* Fe₄PdCo₂ (I4mm, No. 107), +0.8% biaxial strain in the (110) plane: hybrid DFT (HSE06) net moment 2.30 μB per atom